Simulation summary

YLuAl2O6 (P-3m1) / r²SCAN / median energy of optical transitions 11.10 eV
double perovskite Sr2AlTaO6, biaxially strained by +0.5% in the (110) plane / r²SCAN / median energy of optical transitions 9.682 eV / strain energy per atom 0.612 meV/atom / direction-averaged in-plane stress σ_ip (positive for tension) 1.960 GPa